Computed values

At the harmonic transition-state theory on RPBE//rev-vdW-DF2 level, the decomposition of NH3* to NH2* + H* over Ir(111) in the presence of coadsorbed cyclopentadienyl (Cp) at 1.2 nm⁻² (in-plane cell area 1.61 nm²) shows a log₁₀ of the forward rate constant k_f (s⁻¹) at 200 °C of 1.3, a log₁₀ of the forward rate constant k_f (s⁻¹) at 300 °C of 3.3, a log₁₀ of the forward rate constant k_f (s⁻¹) at 400 °C of 4.7 and a log10(k_rev/s⁻¹) at 300 °C, per site at unit coverages of 6.5.
According to harmonic transition-state theory on r²SCAN+rVV10//rev-vdW-DF2, (CH3)3CNH2(ads) → CH3C(CH2)(CH3)NH2(ads) + H(ads) on Ru(0001) at a Cl precoverage of 5.9 nm⁻² (in-plane cell area 1.02 nm²) (remark: the same calculation in rev-vdW-DF2 missed its lab check on clean surfaces' barriers; may be too fast, as any rise to the separated fragments isn't counted) has a log₁₀ of the forward rate constant k_f (s⁻¹) at 200 °C of 3.8, a log₁₀ of the forward rate constant k_f (s⁻¹) at 300 °C of 5.3 and a log₁₀ of the forward rate constant k_f (s⁻¹) at 400 °C of 6.3.